HSE06 ΔSCF on r2SCAN+rVV10 geometries gives an F atom (bonded to Si, and to Ti of the surface; one of 2 alike) of intact adsorbed SiF4 on hydroxylated anatase TiO2(001), with 4.7 terminal OH per nm² (coverage 0.78 per nm²) (remark: its lab check passed, but had no case like this; the real surface's full reconstruction is left out) an E_B(F 1s) (adsorbate-free surface E_vac = 0, calibrated to one experimental line) of 691.72 eV.

rev-vdW-DF2 predicts that Ni(PF3)4* → Ni(PF3)3* + PF3* on CH3-precovered (7.3 nm⁻²) Al/Ni-terminated NiAl(110) (1.64 nm² cell) (remark: this method missed its lab check on clean surfaces' barriers) has an E_a from the adsorbed reactant of 1.30 eV, an E_a,app (from the gas-phase reactant) of 0.80 eV and a coverage-induced shift of the transition-state energy from its clean-surface value, both relative to the gas phase of -0.05 eV.